DFT results

DFT-r2SCAN gives Pb2LiSbS4 (space group Imma, orthorhombic) a solar-weighted absorptance of an optically thick sample of 55 %, a luminous transmittance of a 10 nm thick film of 22 %, an energy width ΔE of the hyperbolic window of 0.00 eV and an average interband ε₂ between 800 and 2500 nm of 6.3.
DFT-r2SCAN predicts that MgZn2P2 (space group P-3m1) has a hydrostatic pressure coefficient of the energy gap of 14.1 meV/GPa, a computed band gap volume deformation potential of -1.12 eV, a computed aV (lowest direct gap) of -2.45 eV and a modulus of hydrostatic compression of 79.5 GPa.